When orthorhombic Be [Pnma, #62] is calculated with r2SCAN, the E<sub>form</sub> is 0.06 eV/atom.
When tetragonal CdSnAs<sub>2</sub> [P-4m2, #115] is calculated with r2SCAN, the shear modulus G is 25 GPa and the Young modulus is 66 GPa. When CdSnAs2 (I-42d) is measured, the Young's modulus is 75 GPa.